{"compound": "reaction FeBr2(CO)2(g) + e⁻ → FeBr(CO)2⁻(g) + Br(g)", "method": "CCSD(T)//ωB97X-D3(BJ)", "remark": "not checked against measurements; a large triples correction", "0 K thermochemical limit for the reaction [eV]": 0.60}
{"compound": "gas-phase ion-pair formation e⁻ + Cr(CO)4(PMe3) → Cr(CO)4⁻ + PMe3⁺ + e⁻", "method": "B2GP-PLYP-D3(BJ)//ωB97X-D3(BJ)", "remark": "not checked against measurements; spin-contaminated", "0 K thermochemical limit for the reaction [eV]": 8.26}
{"compound": "gas-phase dissociative electron attachment e⁻ + Mg(SiMe3)2 → Mg(SiMe3)⁻ + SiMe3", "method": "ωB97M-V//ωB97X-D3(BJ)", "remark": "not checked against measurements", "0 K thermochemical limit for the reaction [eV]": 1.41}
{"compound": "gas-phase ion-pair formation e⁻ + Sn(MeCp)2 → Sn(MeCp)⁺ + MeCp⁻ + e⁻", "method": "r2SCAN-D4//ωB97X-D3(BJ)", "remark": "not checked against measurements", "0 K thermochemical limit for the reaction [eV]": 6.09}
{"compound": "gas-phase dissociative electron attachment e⁻ + MgCp(tBu) → Mg(tBu) + Cp⁻", "method": "r2SCAN-D4//ωB97X-D3(BJ)", "remark": "not checked against measurements", "0 K thermochemical limit for the reaction [eV]": 1.70}
{"compound": "gas-phase dissociative ionization e⁻ + CoCp(NMe3) → CoCp + NMe3⁺ + 2 e⁻", "method": "PBE0-D3(BJ)//ωB97X-D3(BJ)", "remark": "not checked against measurements", "0 K thermochemical limit for the reaction [eV]": 8.93}
{"compound": "gas-phase dissociative electron attachment e⁻ + MoO2H(iPr-amd) → Mo(O)H(iPr-amd) + O⁻", "system": "iPr-amd: N,N'-diisopropylacetamidinato", "method": "PBE0-D3(BJ)//ωB97X-D3(BJ)", "remark": "not checked against measurements; a ground state's spin is unsure", "0 K thermochemical limit for the reaction [eV]": 4.77}
{"compound": "gas-phase dissociative electron attachment e⁻ + SnCl2(SMe2) → SnCl(SMe2) + Cl⁻", "method": "CCSD(T)//ωB97X-D3(BJ)", "remark": "not checked against measurements", "0 K thermochemical limit for the reaction [eV]": 0.50}